First-principles data

Within HSE06 on r2SCAN geometries, an O atom (bonded to 2 Ga and 1 Zn; 3.82 Å from the defect) at interstitial H (charge -1; as H on metal; nearest metals Ga at 1.8 Å, In at 2.0 Å, Ga at 2.9 Å, In at 2.9 Å and In at 3.0 Å) in amorphous InGaZnO4 (remark: such values missed their lab check; a learned potential made the glass; usually not the lowest form at this charge) is found to have a NQCC C_Q for ¹⁷O of 4.74 MHz.

An O atom (bonded to 1 In, 1 Ga and 1 Zn; 3.70 Å from the defect) at an O vacancy (charge +2; the missing O was bonded to 2 In and 2 Zn; nearest metals Zn at 2.3 Å, In at 2.5 Å, Zn at 2.6 Å, In at 3.1 Å and In at 3.3 Å) in amorphous In-Ga-Zn-O (In:Ga:Zn = 4:2:3) was studied in HSE06 on r2SCAN geometries (remark: such values missed their lab check; a learned potential made the glass), where its NQCC C_Q for ¹⁷O equals 4.38 MHz.

An O atom (bonded to 3 In and 1 Zn; 3.63 Å from the defect) at an O vacancy (charge 0; the missing O was bonded to 1 In, 1 Ga and 1 Zn; nearest metals Ga at 1.4 Å, In at 1.8 Å, Zn at 2.0 Å, In at 3.6 Å and In at 3.8 Å) in amorphous In-Ga-Zn-O (In:Ga:Zn = 2:1:1) was studied in HSE06 on r2SCAN geometries (remark: such values missed their lab check; a learned potential made the glass), where its NQCC C_Q for ¹⁷O equals 3.35 MHz.

Within LAK on r2SCAN geometries, an O atom (bonded to 3 Ga; 2.38 Å from the defect) at interstitial H (charge +1; as a hydroxyl; nearest metals Ga at 2.3 Å, Ga at 2.4 Å, Ga at 2.5 Å, Ga at 2.8 Å and Ga at 3.4 Å) in amorphous InGaO_x (In/Ga = 1/5) (remark: such values missed their lab check; a learned potential made the glass; includes a lasting rearrangement of the glass) is found to have a NQCC C_Q for ¹⁷O of 4.50 MHz.

An O atom (bonded to 1 In, 1 Ga and 1 Zn; 3.50 Å from the defect) at interstitial H (charge -1; as a hydroxyl; nearest metals Zn at 2.5 Å, In at 2.7 Å, Ga at 2.8 Å, In at 2.8 Å and In at 3.0 Å) in amorphous In-Ga-Zn-O (In:Ga:Zn = 1:3:2) was studied in HSE06 on r2SCAN geometries (remark: such values missed their lab check; a learned potential made the glass; metals trap two of the electrons, and in HSE06 such forms are almost never as stable as charge +1; includes a lasting rearrangement of the glass), where its NQCC C_Q for ¹⁷O equals 5.07 MHz.

An O atom (bonded to 4 Zn; 2.58 Å from the defect) at an O vacancy holding two H (charge 0; as two H on metals; the missing O was bonded to 2 In and 2 Zn; nearest metals Zn at 2.1 Å, Zn at 2.2 Å, In at 2.2 Å, In at 2.5 Å and Zn at 3.5 Å) in amorphous In-Ga-Zn oxide (In:Ga:Zn = 1:1:2) was studied in HSE06 on r2SCAN geometries (remark: such values missed their lab check; a learned potential made the glass), where its NQCC C_Q for ¹⁷O equals -2.60 MHz.

Within LAK on r2SCAN geometries, an O atom (bonded to 3 Ga; 2.83 Å from the defect) at an O vacancy holding one H (charge +1; as H on metal; the missing O was bonded to 3 Ga; nearest metals Ga at 1.8 Å, Ga at 2.0 Å, Ga at 2.1 Å, Ga at 2.8 Å and Ga at 3.4 Å) in amorphous In-Ga-Zn-O (In:Ga:Zn = 1:4:1) (remark: such values missed their lab check; a learned potential made the glass) is found to have a NQCC C_Q for ¹⁷O of 4.52 MHz.

An O atom (bonded to 3 In and 1 Ga at 2.06 to 2.31 Å) in amorphous In-Ga-Zn-O (In:Ga:Zn = 2:2:1) (defect-free quenched configuration #5) was studied in r²SCAN (remark: such values missed their lab check; a learned potential made the glass), where its NQCC C_Q for ¹⁷O equals 1.60 MHz and its EFG asymmetry parameter η equals 0.59.